Calculated properties

CuRhLiSb [P4/nmm], (103) face | DFT (PBEsol) | surface energy: 0.94 J m-2